First-principles data

Task: estimate the DFT (r2SCAN) result for monoclinic Au3Ag2In3 [C2/m].
Answer: lattice constant a 9.285 Å, lattice constant b 3.734 Å and lattice constant c 9.377 Å

Q: What does DFT (PBEsol) give for rhombohedral Sc4S [R-3m]?
A: The elastic constant C33 is 131.6 GPa, the elastic constant C44 is 23.76 GPa, the Poisson's ratio (Hill average) is 0.296, the longitudinal speed of sound in a polycrystal is 5.719 km/s, the transverse speed of sound in a polycrystal is 3.079 km/s and the elastic Debye temperature is 366.0 K.

Task: estimate the hybrid DFT (HSE06) result for orthorhombic CuAl2PSe2 [F222].
Answer: hole mass (harmonic mean over directions) 0.465 m_e

Task: estimate the RS-DDH result for monoclinic Sb3O4Cl [P2/c].
Answer: calculated widest gap near the Fermi level 4.470 eV and calculated gap between filled and empty levels 4.470 eV

Task: estimate the DFT-LDA result for hexagonal Nb2W5C2N5 [P-6m2].
Answer: density of states within about 0.4 eV of the Fermi level 0.344 states/eV per atom

Q: What does DFT (PBEsol) give for a slab model of the (010) surface of TiCoNi2Al2 (thickness t ≈ 12 Å (ordered-cell indices))?
A: The calculated band gap is 0.00 eV.

Task: estimate the DFT (r2SCAN) result for the (110) surface plane of tetragonal YTi2Co3 [P4/mmm] (4.2 Å thick film).
Answer: density of states within about 0.2 eV of the Fermi level 0.967 states/eV per atom

Q: What does HSE06+D3(BJ) give for monoclinic AgSeO3 [P21/m] (remark: doubtful: it includes the strain energy of another functional's geometry)?
A: The energy of formation is -0.28 eV per atom.

Q: What does DFT (r2SCAN) give for MgYScPd3 [I4/mmm]?
A: The bulk modulus is 103 GPa.

Q: What does DFT-LDA give for iron-site cobalt in tetragonal YFeIrSi2 [I-4m2] (1 of 5 replaced) (remark: doubtful: it includes the strain energy of another functional's geometry)?
A: The substitution energy is -0.25 eV.

Q: What does DFT (r2SCAN) give for the (110) surface plane of tetragonal Ti3InAl2 [P4/mmm] (4.0 Å thick film)?
A: The surface energy is 1.68 J/m².

Q: What does WC give for nitrogen-site carbon in cubic Ca8PN4 [F-43m] (x_C = 25%) (remark: doubtful: the average over energy may be far from the value at the Fermi level itself, and can even change the other way)?
A: The density of states within about 0.4 eV of the Fermi level is 0.575 states/eV per atom.

Task: estimate the DFT (r2SCAN) result for KLi2As [Pmmn].
Answer: shear modulus (Hill average) 14.08 GPa, Young's modulus (Hill average) 34.73 GPa, Poisson's ratio (Hill average) 0.233, longitudinal speed of sound in a polycrystal 4.217 km/s, transverse speed of sound in a polycrystal 2.487 km/s and elastic Debye temperature 287.2 K

Task: estimate the DFT (r2SCAN) result for phosphorus-site arsenic in Nb2CP MAX phase (x_As = 25%).
Answer: density of states within about 0.4 eV of the Fermi level 0.335 states/eV per atom

Task: estimate the DFT (r2SCAN) result for chromium-site yttrium in A15 Cr3Rh [Pm-3n] (1 of 24 replaced) (remark: doubtful).
Answer: density of states within about 0.4 eV of the Fermi level 0.927 states/eV per atom, spin polarisation near the Fermi level 3.57 %, net spin moment of the cell 4.809 μB and largest spin moment on one atom 3.031 μB

Task: estimate the DFT (r2SCAN) result for the neutral argon interstitial in monoclinic ZnSn4 [C2/c] (30-atom supercell, Sn-rich conditions) (remark: doubtful: it includes the strain energy of another functional's geometry).
Answer: defect formation energy 2.30 eV

Task: estimate the LDA+U result for an ultrathin sheet of monoclinic Mn2GeBr6 [C2/m] (number of layers: 2).
Answer: ionization potential 6.48 eV

Task: estimate the DFT (PBEsol) result for CuAl3 [R-3m].
Answer: density of states within about 0.2 eV of the Fermi level 0.369 states/eV per atom

Q: What does DFT (PBEsol) give for the (100) surface of CuTa2O6 [Imm2] (5.7 Å film)?
A: The largest spin moment on one atom is 0.539 μB.

Q: What does hybrid DFT (HSE06) give for Hf substituting for W (site 1 of 2) in TiTaW2Co12 [Amm2] (1 in 4)?
A: The density of states within about 0.4 eV of the Fermi level is 0.371 states/eV per atom.

Q: What does r2SCAN+D3(BJ) give for a sheet of Ag2HfCl6 [P-31m] (1 layer)?
A: The electron affinity is 4.07 eV.

Task: estimate the hybrid DFT (HSE06) result for the (010) surface plane of monoclinic Mg5VO6 [C2/m] (13.4 Å thick film) (remark: doubtful).
Answer: net moment 0.22 μB per atom

Q: What does DFT (r2SCAN) give for the (100) surface plane of tetragonal CaPt2AlGe [P4/nmm] (8.2 Å thick film)?
A: The surface energy is 1.11 J/m².

Task: estimate the DFT (r2SCAN) result for a neutral oxygen monovacancy (4-fold site) in trigonal BaAlP2O8 [P-3m1] (36-atom supercell).
Answer: density of states within about 0.4 eV of the Fermi level 0.397 states/eV per atom